First-principles data

| Crystal | Space group | Case | Theory | Remark | Result |
|---|---|---|---|---|---|
| chlorine substituting for oxygen in amorphous indium gallium zinc oxide (In:Ga:Zn = 1:2:1) | - | at an O site originally bonded to Zn at 1.93 Å, Zn at 1.94 Å, Zn at 2.01 Å, Ga at 2.02 Å | DD-PBE0 | a learned potential made the glass; not checked against measurements; one site in one model | reaction energy of filling the O vacancy (negative if favourable) (from ½Cl2, charge 0 when empty and +1 when filled, Fermi level at the conduction band minimum) -2.31 eV; reaction energy of filling the O vacancy (negative if favourable) (from ½Cl2, charge +2 when empty and +1 when filled, Fermi level at the conduction band minimum) -2.90 eV |
| clean Cu(110) surface | - | (dimethylamino)trimethylsilane adsorbed, 1.08 nm² cell | r²SCAN+rVV10 | - | molecular adsorption energy (negative if bound) -1.29 eV |
| SiC | P6₃mc | (5,1) DSSF on (0001), 6H polytype, Zhdanov numbers counted towards the Si face | HSE06 on r²SCAN geometries | - | step in an electron's potential energy across the fault (going towards the cation face) -0.006 eV |
| two-atom system of uncharged Te and W in free space | - | lowest electronic state found, head-on collision, by centre-of-mass energy | scalar-relativistic PBE0 | not checked against measurements; lacks spin-orbit coupling, which matters here | distance of closest approach (at 1 eV) 1.983 Å; distance of closest approach (at 3 eV) 1.909 Å; distance of closest approach (at 10 eV) 1.755 Å; distance of closest approach (at 30 eV) 1.548 Å; distance of closest approach (at 100 eV) 1.260 Å |
| gas-phase protolysis Cu(Me-amd) + HCOOH → Cu(HCOO) + HMe-amd | - | HMe-amd: N,N'-dimethylacetamidine, Me-amd: N,N'-dimethylacetamidinate | ωB97X-D3(BJ) | - | Cu-N distance (reacting bond in the first reactant) 2.03 Å; Cu-N Mayer bond order (reacting bond in the first reactant) 0.94; Hirshfeld charge on the Cu in the first reactant 0.38 e; H-O distance (reacting bond in the second reactant) 0.97 Å; H-O Mayer bond order (reacting bond in the second reactant) 0.95 |
| 2H-stacked WS₂ (P63/mmc) in which niobium substitutes for 2% of the tungsten atoms (impurity density 3.7×10²⁰ cm⁻³) | - | bulk layered crystal, periodic array of neutral dopants, at the undoped r2SCAN+rVV10 lattice, no spin-orbit coupling | r²SCAN on r²SCAN+rVV10 geometries | not checked against measurements | number of free holes per dopant 1 |
| aqueous conversion of [FeCl2(OH)(H2O)]⁻ (distorted tetrahedral, quintet) to [FeCl2(OH)(H2O)2]⁻ (trigonal bipyramidal, quintet) | - | balanced by liquid water | PBE0-D3(BJ)/SMD//B3LYP-D4 with no outer waters | not checked against measurements | standard Gibbs energy change at 25 °C 6.1 kJ/mol |
| hydrogenated amorphous silicon carbon nitride (SiCN:H) with 39 at.% H (model composition Si₃₆N₂₂C₂₈H₅₄) | - | reaction Si-H + H2 → Si-H + H2 of one molecule with one Si-H bond, at one 1.49 Å bond picked as typical, with the attacked Si bonded to 1 H, 1 N and 2 C, and the leaving H to 1 Si | r²SCAN+rVV10 | not checked against measurements; the glass is a bond-switching model | energy of the molecule beside the bond before it reacts (relative to the free gas and the empty glass) 0.02 eV |
| amorphous InGaZnO₄ (a-InGaZnO₄) | - | Zn atom (bonded to 5 O; 2.72 Å from the defect) at interstitial H (charge +1; as a hydroxyl; nearest metals Ga at 2.4 Å, Ga at 2.5 Å, Zn at 2.7 Å, Ga at 3.0 Å and Ga at 3.1 Å) | r²SCAN | not checked against measurements; a learned potential made the glass; without the cell's charged background, about 0.2 eV higher per unit of positive charge; with the core hole its sign may differ | initial-state Zn 1s binding-energy shift (relative to its element's mean in the defect-free film) 0.12 eV; initial-state Zn 1s binding-energy shift (relative to the same atom without the defect) 0.11 eV |
| TaI⁺ formation from gaseous TaOI⁺ by neutral loss of O | - | - | ωB97M-V//ωB97X-D3(BJ) | not checked against measurements | dissociation energy at 0 K 7.45 eV |
| gaseous Mo(CO)4(N2) | - | name: tetracarbonyl(dinitrogen)molybdenum | ωB97X-D3(BJ) | - | shortest Mo-C distance (center to ligand) 1.926 Å; longest Mo-C distance (center to ligand) 2.051 Å; Mo-N distance (center to ligand) 2.171 Å; smallest C-Mo-C angle 88 degrees; largest C-Mo-C angle 174 degrees; smallest C-Mo-N angle 92 degrees |
| Si substituting for Ti at the coincidence interface of C54 TiSi2(001) with Si-terminated 3C-SiC(111) | - | substituting on the most open Ti site, one antisite atom per 0.59 nm², matched at 3:7 surface cells, rotated by 10.7°, SiC strained by 1.6% and 1%, with a the shortest axis and c the longest | r²SCAN | not checked against measurements; an idealized interface, with no sites tried inside the SiC | segregation energy from a substitutional site in bulk TiSi2 (negative if bound) -0.50 eV |